Calculated properties

hydroxylated α-Al₂O₃(0001) with a bridging OH density of 15.3 nm⁻², band of the antisymmetric Si-C stretch of CH3 bonded to Si (mixed with the Al-O stretch of OH bonded to two Al; rock of CH3 bonded to Si; 2 modes per cell) at the reacting site before the step O-SiMe3* + ZnEt2 → O-ZnEt* + SiMe3Et (earlier: SiMe3(NMe2) binds at O-H and loses NMe2 as HNMe2), supercell cross-section 1.4 nm²
functional: rev-vdW-DF2
remark: not checked against measurements
infrared band strength per cell for out-of-plane polarisation: 3.9 km/mol

SiH₂I₂ on clean β-Si₃N₄(0001), undissociated, 0.67 molecules/nm²
functional: RPBE-D3//r²SCAN+rVV10
remark: not checked against measurements; the surface is metastable, as it has a lower form; at best metastable, as a reacted form is lower in r2SCAN+rVV10
adsorption energy (negative if bound): -1.33 eV

GeSe₂ in the amorphous state, reaction Ge-Se + HF → Ge-F + H-Se of one molecule with one Ge-Se bond, single typical site, bond length 2.37 Å, target Ge coordination: 4 Se, leaving Se coordination: 2 Ge, bond angle at Se: 98°, molecule alongside but not yet reacted
functional: r²SCAN+rVV10
remark: a learned potential made the glass
net Bader charge of the germanium atom under attack: 0.99 e
Bader charge of the leaving selenium: -0.50 e
Bader charge of the molecule-derived F: -0.79 e
net Bader charge on the transferring H: 0.70 e

Pca2_1 HfO₂ (001) slab in vacuum (2 cation layers), polar axis: c, adsorbed H₂O: 2 per face, cell area: 26 Å²
functional: r²SCAN+rVV10
remark: not checked against measurements; it may have no barrier to the lower form; sensitive to the arrangement of H; only metastable
difference in vacuum energy level, positively poled face minus negatively poled face: -0.39 eV

protonolysis reaction MoBr₄ + (CH₃)₃CNH₂ → Mo((CH₃)₃CNH)Br₃ + HBr in the gas phase
functional: transition-state theory with Eckart tunneling on r²SCAN-D4//ωB97X-D3(BJ)
remark: the same calculation in ωB97M-V missed its lab check on rates
log10 k at 100 °C (high-pressure limit, k in cm³ molecule⁻¹ s⁻¹): -19.4
log10 k at 200 °C (high-pressure limit, k in cm³ molecule⁻¹ s⁻¹): -18.4
log10 k at 300 °C (high-pressure limit, k in cm³ molecule⁻¹ s⁻¹): -17.8
log10 k at 400 °C (high-pressure limit, k in cm³ molecule⁻¹ s⁻¹): -17.3

the gas-phase oxidative addition CoCl2 + CH4 → CoH(CH3)Cl2
functional: PW6B95-D3(BJ) on a saddle from the learned potential OrbMol-v2
remark: not checked against measurements; DFT didn't confirm this saddle
transition-state electronic energy relative to the separated reactants (quartet path): 310.4 kJ/mol

TiSi (space group Pnma), He trapped at a vacancy of Ti
functional: RPBE on rescaled r²SCAN geometries
remark: not checked against measurements
log₁₀(N_vac/N_host) for a trapped He fraction of 0.5 at T = 100 °C: -37.6
log₁₀(N_vac/N_host) for a trapped He fraction of 0.5 at T = 400 °C: -20.8
log₁₀(N_vac/N_host) for a trapped He fraction of 0.5 at T = 800 °C: -13.0

splitting of the germanium model compound GeH₂(GeH₃)-GeH₃ at the Ge-Ge bond by the HF₂⁻ anion in water, direct mechanism with no adduct intermediate, 4 additional explicit waters, etchant concentration 1 mol/L
functional: PBE0-D3(BJ)/SMD//B3LYP-D4
remark: this method missed its lab check; no saddle was found, so a constrained structure stands in for it
relative Gibbs free energy of TS1 (Ge-F bond making, Ge-Ge bond breaking, 25 °C, separated reactants = 0): 147.7 kJ mol⁻¹

the reaction Al(EtCp)(CH3)* → Al(EtCp)* + CH3* on Al-terminated Ni2Al3(10-11)
functional: harmonic transition-state theory on RPBE//rev-vdW-DF2
remark: the barrier may be too low, as DFT didn't follow the whole path
log10 of the backward rate constant in site⁻¹ s⁻¹ at 300 °C and unit coverages: 3.2

a-In-Ga-O (cation ratio In:Ga = 1:2), O atom (bonded to 3 Ga; 3.47 Å from the defect) at an O vacancy holding one H (charge +1; as H on metal; the missing O was bonded to 1 In and 3 Ga; nearest metals Ga at 1.9 Å, Ga at 1.9 Å, Ga at 2.4 Å, In at 2.7 Å and Ga at 3.2 Å)
functional: r2SCAN
remark: not checked against measurements; a learned potential made the glass; without the cell's charged background, about 0.2 eV higher per unit of positive charge; with the core hole its sign may differ
initial-state ΔBE(O 1s) vs. the O mean in the defect-free film: 0.25 eV
initial-state oxygen 1s core-electron binding energy minus that of the same atom without the defect: 0.03 eV

cation–anion codoped Pca2₁ HfO₂ (Al on 3.12% of cation sites, H on 1.56% of anion sites), stress-free cell, one SQS of composition Hf₃₁AlO₆₃H, uniform +P to -P reversal, polar ↔ spacer layers
functional: PBEsol
remark: not checked against measurements; another path to the same state is lower
activation barrier for ferroelectric switching: 91.1 meV per formula unit

a-In-Zn-O (cation ratio In:Zn = 5:1), O atom (bonded to 2 In and 2 Zn at 1.94 to 2.20 Å), undefected host, quenched structure no. 5
functional: r²SCAN with semicore states
remark: such values missed their lab check; a learned potential made the glass; the sign means little, as η is near 1
nuclear quadrupole coupling constant C_Q of ¹⁷O: 1.21 MHz

Mo (space group Im-3m), solute Mg on the (110) surface, unreconstructed, with the step along [1-11], on the vicinal (5 4 -1) surface with terraces 11.5 Å wide, one Mg per 8.1 Å of step, with Mg attached to the step as an adatom
functional: PBEsol
height relative to the unrelaxed step edge: 0.08 angstrom
signed horizontal distance from the ideal, unrelaxed step edge (downhill positive): 2.61 angstrom
closest Mg-Mo contact: 2.78 angstrom

hydroxylated h-La₂O₃(0001) with 10.0 OH nm⁻², surface O atom (bonded to H and 2 La; accepting an H bond from O; 0.2 Å above the adsorbate-free surface's top heavy atom) beside the adsorbed product of the step O-Ta(NMe2)4* + H2O → O-Ta(NMe2)3(OH)* + HNMe2 (earlier: Ta(NMe2)5 binds at O-H and loses NMe2 as HNMe2), adsorbate coverage of 0.83 per nm²
functional: r²SCAN on r²SCAN+rVV10 geometries
remark: one of several forms of this termination; the surface is metastable, as it has a lower form; the product may have lower forms; a little less sure, as it converged slowly
Bader atomic charge q(O) in the core-hole final state, hole charge counted: -0.83 e

GaP (space group F-43m), recoiling P atom, bonded to 4 Ga, 144-atom cell at 0 K, kicked about 3° off [111], 68° from pointing at a bonded neighbour, on a line that passes 2.0 Å from the Ga atom 4.0 Å ahead, one trajectory after a recoil of 11.9 eV
functional: RPBE on r²SCAN geometries
remark: not checked against measurements
stored energy E_stored of the displacement damage after structural relaxation: 3.35 eV

Mo3 Si1 (space group #223), B at a vacancy trap on the Si sublattice, 12 Mo around B, vacancy creation plus B insertion, α-boron and elemental Si reservoirs
functional: PBEsol on rescaled r²SCAN geometries
remark: not checked against measurements
solution energy without ZPE correction: 1.97 eV

α-cristobalite SiO₂(101) at a single-silanol coverage of 4.9 groups/nm², etch step (*O)SiF3 + HF(g) + H2O(g) → *OH + H2O(g) + SiF4(g) (HF breaking the last Si-O back bond, with H2O as the proton's relay), supercell cross-section 1.63 nm²
functional: HSE06-D3(BJ)//r²SCAN+rVV10
remark: r2SCAN+rVV10 missed its lab check on barriers; a barrierless path may exist; a higher saddle may lie on the way; the saddle covers only a later part of the step; the saddle covers only part of the step
activation barrier relative to the adsorbed reactants: 0.66 eV
ΔE‡ measured from the separated reactants: -0.65 eV
reverse activation energy relative to the adsorbed products: 0.36 eV
max(E_later − E_earlier) over all pairs of states on the reaction pathway, desorption included: 1.40 eV

bixbyite Y₂O₃, Ge-N pair (GeY–NO), charge +3, spin 1/2, on the Y site with 6 O at a mean 2.28 Å, about C1 symmetry, nucleus: O with 1 Ge at 1.94 Å and 3 Y at 2.34 to 2.40 Å, 2.87 Å from the atom with the most spin
functional: r²SCAN on HSE06 geometries
¹⁷O NQCC: -4.58 MHz
spin density integrated over the atom's Voronoi cell: 0.023 electrons

the reaction Ru(C6H6)(chd)* → Ru(cyclo[CCHCHCHCHCH])(chd)* + H* on Ru(10-15) precovered with 5.9 CO per nm², 1.69 nm² cell, chd: 1,3-cyclohexadiene
functional: harmonic transition-state theory on r²SCAN+rVV10//rev-vdW-DF2
remark: the same calculation in rev-vdW-DF2 missed its lab check on clean surfaces' barriers; an adsorbate's ring lies on the surface, and has nearly left its metal; may be too fast, as any rise to the separated fragments isn't counted
log10 of the forward rate constant in s⁻¹ at 200 °C: 7.1
log10 of the forward rate constant in s⁻¹ at 300 °C: 8.2
log10 of the forward rate constant in s⁻¹ at 400 °C: 8.9

a single Si adatom on Fe(100)
functional: RPBE
shortest distance to an Fe atom at the most stable adsorption site: 2.37 angstrom
height h at the preferred adsorption site, above the top atom of the clean surface: 1.11 angstrom
q_Bader at the most stable adsorption site: -0.30 e
adatom spin moment magnitude (Hirshfeld) at the preferred adsorption site: 0.16 Bohr magnetons

product complex of the gas-phase abstraction Cu(P(CH3)3)(acac) + O → Cu(CH3C(O)CHC(CH2)O)(P(CH3)3) + OH, triplet; acac: acetylacetonate
functional: ωB97X-D3(BJ)
entropy relative to the separated reactants at 298 K and 1 bar: -139.1 J/(mol K)
length of the additional Cu-O bond between the two reactants: 1.87 angstrom
MBO of the extra Cu–O bond between the two reactants: 0.84
Hirshfeld group charge Q of the atoms originating from the first reactant: 0.50 e
α minus β electron population on the first reactant's atoms: 1.86

rutile (TiO₂), substitutional Cr impurity at the Ti site (CrTi), charge -1, spin 3/2, about D2h symmetry, nucleus: Ti with 6 O at 1.93 to 2.02 Å, 3.54 Å from the atom with the most spin, mean of 4 alike
functional: HSE06
spin density integrated over the atom's Voronoi cell: 0.009 electrons
s contribution to the site's PAW-sphere spin magnetisation: 0.001 electrons
d-orbital spin population in the atom's PAW sphere: 0.009 electrons

dissociation of adsorbed HCOOH into adsorbed COOH and H on Ir(111) at an EtCp precoverage of 1.2 nm⁻², cell cross-section 1.61 nm^2
functional: r²SCAN+rVV10//rev-vdW-DF2
remark: the same calculation in rev-vdW-DF2 missed its lab check on clean surfaces' barriers
activation energy (Ea) relative to the adsorbed reactant state: 0.58 eV
reverse Ea relative to isolated adsorbed products: 1.50 eV

amorphous Ga-Zn oxide (Ga:Zn = 5:1), O atom (bonded to 3 Ga; 3.10 Å from the defect) at interstitial H (charge +1; as a hydroxyl; nearest metals Ga at 2.5 Å, Ga at 2.6 Å, Ga at 3.1 Å, Ga at 3.4 Å and Ga at 3.5 Å)
functional: LAK on r²SCAN geometries
remark: such values missed their lab check; a learned potential made the glass
nuclear quadrupole coupling constant C_Q of ¹⁷O: 6.06 MHz